First-principles data

- UCu2As2 (uranium copper arsenide) (P-3m1, trigonal): DFT-r2SCAN maximum local magnetic moment 2.12 μ_B, saturation magnetization 0.00 T, absolute value of the spin polarization at E_F 0.00 %, min(E_non-FM) − E_FM -17.9 meV per magnetic atom
- Fe3NiP2 (iron nickel phosphide) (P-62m, hexagonal), (0001) surface plane: DFT-r2SCAN surface energy 1.8 J/m²